crystal	space group	system	functional	distance between Se and its nearest Ge neighbour [Å]	d(Se–Ge) for the 2nd–4th nearest Ge atoms [Å]
diamond-cubic germanium	No. 227	Se substitutional (Se_Ge), net charge: +1, unpaired electrons: 1	DFT (r2SCAN)	2.59	2.63